{"formula": "reaction Ir(EtCp)(chd)* → Ir(cyclo[CH2CHCHCHCHCH])(EtCp)* + H* on Ir(111) precovered with 3.7 NH per nm²", "case": "1.61 nm² cell, chd: 1,3-cyclohexadiene", "xc": "r2SCAN+rVV10//rev-vdW-DF2", "remark": "the same calculation in rev-vdW-DF2 missed its lab check on clean surfaces' barriers; the layer has a lower arrangement that the search missed; the search may have missed a lower arrangement of the layer", "transition-state energy relative to the adsorbed reactant [eV]": 0.93}
{"formula": "reaction MoH2Cp2* → MoH2(Cp)* + (Cp)* on Si-terminated tetragonal MoSi2(112) precovered with 4.8 CH3 per nm²", "case": "simulation cell of 1.65 nm² in the surface plane", "xc": "RPBE//rev-vdW-DF2", "remark": "the surface itself rearranges; the layer rearranges into a higher form than its reference, and a lower one may exist; DFT didn't follow the whole path; the reactant is unbound in this method, so this means little", "transition-state energy relative to the adsorbed reactant [eV]": 4.39}
{"formula": "reaction Rh(MeCp)(chd)* → Rh(cyclo[CH2CHCHCHCHCH])(MeCp)* + H* on Rh(111) precovered with 7.6 CO per nm²", "case": "1.57 nm² cell, chd: 1,3-cyclohexadiene", "xc": "RPBE//rev-vdW-DF2", "remark": "the barrier may be too high, as the path starts above the reactants' lowest state; the reactant is unbound in this method, so this means little", "transition-state energy relative to the adsorbed reactant [eV]": 0.18}
{"formula": "reaction Ru(C6H6)(chd)* → Ru(cyclo[CH2CHCHCHCHCH])(C6H6)* + H* on Al-terminated RuAl(100) precovered with 16.1 H per nm²", "case": "1.61 nm² cell, chd: 1,3-cyclohexadiene", "xc": "RPBE//rev-vdW-DF2", "remark": "DFT didn't follow the whole path", "transition-state energy relative to the adsorbed reactant [eV]": 2.16}
{"formula": "HfH(NH₂)Cl* dissociation to HfH(NH₂)* + Cl* on the HfN(100) surface exposing both Hf and N", "xc": "r2SCAN+rVV10//rev-vdW-DF2", "remark": "the same calculation in rev-vdW-DF2 missed its lab check", "transition-state energy relative to the adsorbed reactant [eV]": 0.75}
{"formula": "reaction Ni(EtCp)2* → Ni(EtCp)* + (EtCp)* on Ni/Si-terminated NiSi(111) precovered with 3.9 CH3 per nm²", "case": "simulation cell of 1.54 nm² in the surface plane", "xc": "r2SCAN+rVV10//rev-vdW-DF2", "remark": "the same calculation in rev-vdW-DF2 missed its lab check on clean surfaces' barriers; a lower path may have been missed; DFT didn't follow the whole path", "transition-state energy relative to the adsorbed reactant [eV]": 1.00}
{"formula": "the reaction AlCl2I* → AlClI* + Cl* on Al/Cu-terminated η2-CuAl(001) (axes b < c < a)", "xc": "r2SCAN+rVV10//rev-vdW-DF2", "remark": "the same calculation in rev-vdW-DF2 missed its lab check; the saddle is mainly another motion than the bond's breaking", "transition-state energy relative to the adsorbed reactant [eV]": 0.63, "E_TS relative to the gas-phase reactant [eV]": -1.79}
{"formula": "conversion of adsorbed N₂O to adsorbed NO plus adsorbed nitrogen on Ru(0001) covered beforehand by 1.3 hfac per nm²", "case": "1.59 nm² cell, hfac: hexafluoroacetylacetonate", "xc": "optB88-vdW//rev-vdW-DF2", "remark": "the same calculation in rev-vdW-DF2 missed its lab check on clean surfaces' barriers", "transition-state energy relative to the adsorbed reactant [eV]": 0.08, "reverse reaction barrier with respect to separately adsorbed products [eV]": 2.39, "E_TS relative to the gas-phase reactant [eV]": -1.10}